Simulation summary

## YTe2, (100) film, approximately 11 Å thick
HSE06 results
work function: 5.4 eV

## Y2Sc2AlN5 (100) surface in #12, 14.1 Å thin film
LDA results
remark: doubtful: it includes the strain energy of another functional's geometry
surface energy: 3.0 J/m²

## FeZn2 (001) surface in #141, 10.9 Å thin film
PBEsol+DMFT results
largest lasting moment of a d shell in the paramagnet: 1.827 μB
largest instantaneous moment of a d shell: 2.185 μB

## La2Zn4GaAl3 in #115, neutral lanthanum vacancy, 30-atom supercell
PBEsol results
density of states within about 0.4 eV of the Fermi level: 0.366 states/eV per atom